Crystal, System, Functional, Remark, Result
Mn-for-Si substitution at the CSL interface of tetragonal MoSi2(110) and WC-type TaN(0001) (Ta-terminated), "one solute atom per 0.71 nm², matched at 4:9 surface cells, rotated by 0.1°, TaN strained by 2.8% and 2.5%", DFT (r2SCAN), "not checked against measurements; an idealized interface, with no sites tried inside the TaN; the host has moments that may be an artifact; the conductor would break within itself first", "E_seg,FS (substitutional site in bulk MoSi2, solute on the MoSi2 fracture surface, negative if favourable) -1.44 eV"
Mn substituting for Mo at the coincidence interface of tetragonal MoSi2(110) with β-Si3N4(0001), "one solute atom per 0.53 nm², matched at 3:1 surface cells, rotated by 29.9°, Si3N4 strained by 3.1% and 2.8%", DFT (r2SCAN), "not checked against measurements; an idealized interface, with no sites tried inside the Si3N4; the fracture surfaces are metastable", "E_seg,FS (substitutional site in bulk MoSi2, solute on the MoSi2 fracture surface, negative if favourable) -1.34 eV"
substitutional Ta on Mo sites at the (112)[1-10] symmetric tilt grain boundary of C11b-MoSi2, one solute atom per 0.82 nm², DFT (r2SCAN), not checked against measurements, "surface segregation energy from a substitutional site in bulk MoSi2, solute at its most stable site on either fracture surface (negative if bound) -0.19 eV"
S substituted for Si at the coincidence interface of tetragonal MoSi2(110) and the Ti(0001) surface, "one solute atom per 0.71 nm², matched at 4:9 surface cells, rotated by 0.1°, Ti strained by 2.8% and 2.5%", DFT (r2SCAN), "not checked against measurements; an idealized interface, with no sites tried inside the Ti; a lower structure may exist; a lower, rearranged form isn't counted; the conductor would break within itself first", "ΔE_seg^FS from substitutional bulk MoSi2 sites, solute on the Ti fracture surface (negative = bound) -4.12 eV"